Calculations on orthorhombic ordered Ga₀.₅Al₀.₅As (#26) with PET-OMat-S (machine-learned potential) yield a softest optical mode frequency at q = 0 (negative if unstable) of 55.59 cm⁻¹. With PBEsol, we obtain for SbNbO4 (P21/c) (started as P-1) a softest optical mode frequency at q = 0 (negative if unstable) of 51.42 cm⁻¹, a direction-averaged optical dielectric constant of 6.168 and a static refractive index n(0) averaged over directions of 2.484. In experiments on SbNbO4 (stibiocolumbite, Pna21), the refractive index is 2.46 (at 589 nm, greatest principal value). With r²SCAN+D3(BJ), we obtain for rhombohedral InSbSe₃ (#160) (biaxially strained by +0.75% in the (0001) plane) a softest optical mode frequency at q = 0 (negative if unstable) of 43.96 cm⁻¹. Calculations on SnSiO4 (F-43m) with MACE-MPA-0 (machine-learned potential) yield a softest optical mode frequency at q = 0 (negative if unstable) of -131.8 cm⁻¹. With PBE, we obtain for zinc-blende ZnSe (#216) ((111) plane strained biaxially by +2%, remaining dimensions unchanged) a softest optical mode frequency at q = 0 (negative if unstable) of 179.6 cm⁻¹. With PBE, we obtain for chalcopyrite-type LiPN₂ (biaxially strained by -1% in the (001) plane) a softest optical mode frequency at q = 0 (negative if unstable) of 326.6 cm⁻¹. Calculations on hexagonal AgCaAs (#194) with MACE-MPA-0 (machine-learned potential) yield a softest optical mode frequency at q = 0 (negative if unstable) of -46.10 cm⁻¹. Calculations on tetragonal ordered Zn₀.₅Cd₀.₅Te (#115) (biaxially strained by +3.6% in the (001) plane) with PBEsol+D3(BJ)+U yield a softest optical mode frequency at q = 0 (negative if unstable) of 40.33 cm⁻¹. With PBE, we obtain for cubic lanthanum aluminate a softest optical mode frequency at q = 0 (negative if unstable) of 153.7 cm⁻¹. Calculations on tetragonal MoTiAu₂O₆ (#123) with PBE yield a softest optical mode frequency at q = 0 (negative if unstable) of -230.7 cm⁻¹. With PET-OMat-S (machine-learned potential), we obtain for rhombohedral NiCdS₂ (#160) a softest optical mode frequency at q = 0 (negative if unstable) of 54.88 cm⁻¹. Calculations on tetragonal LiBGeO₄ (#82) (biaxially strained by +2.4% in the (001) plane) with PBEsol yield a softest optical mode frequency at q = 0 (negative if unstable) of 228.1 cm⁻¹. Calculations on monoclinic GaInNAs (#8) with PET-MAD-S 1.6 (machine-learned potential) yield a softest optical mode frequency at q = 0 (negative if unstable) of 50.35 cm⁻¹. With LDA, we obtain for hexagonal CuMgO₂ (#187) (remark: doubtful) a softest optical mode frequency at q = 0 (negative if unstable) of 235.2 cm⁻¹. With LDA, we obtain for rhombohedral LaKO₂ (#166) a softest optical mode frequency at q = 0 (negative if unstable) of 95.10 cm⁻¹. With WC, we obtain for cubic cesium lead fluoride (#221) (lattice fixed to that of CsCaF₃) a softest optical mode frequency at q = 0 (negative if unstable) of -156.3 cm⁻¹. Calculations on MnFeCo6 (P4/mmm) with SevenNet-l3i5 (machine-learned potential) yield a softest optical mode frequency at q = 0 (negative if unstable) of 88.34 cm⁻¹. Calculations on trigonal ordered In₀.₅Ga₀.₅Sb (#156) with PBEsol yield a softest optical mode frequency at q = 0 (negative if unstable) of 30.60 cm⁻¹. Calculations on cubic lithium bismuthide (-2.25% [111] uniaxial strain, lateral dimensions fixed) with PBEsol yield a softest optical mode frequency at q = 0 (negative if unstable) of 170.1 cm⁻¹. With PET-OMat-S (machine-learned potential), we obtain for GdPtHgAg (F-43m) a softest optical mode frequency at q = 0 (negative if unstable) of 50.37 cm⁻¹. Calculations on a sheet of PbCl2 (+3% biaxial strain in its plane) with PBE yield a softest optical mode frequency at q = 0 (negative if unstable) of 62.65 cm⁻¹. With PET-MAD-S 1.6 (machine-learned potential), we obtain for trigonal MoHfCdO₆ (#149) a softest optical mode frequency at q = 0 (negative if unstable) of -39.64 cm⁻¹. With rVV10, we obtain for orthorhombic PdSeS (#29) (biaxially strained by -0.75% in the (001) plane) a softest optical mode frequency at q = 0 (negative if unstable) of 28.79 cm⁻¹. With r²SCAN, we obtain for δ-tungsten carbide a softest optical mode frequency at q = 0 (negative if unstable) of 568.4 cm⁻¹.